crystal & symmetry & method & enthalpy of formation [eV/atom] \\
\hline
orthorhombic HIrO2 & Pmn2_1 & r2SCAN & -0.82 \\
orthorhombic CuKNa2O2 & Pnnm & r2SCAN & -1.23 \\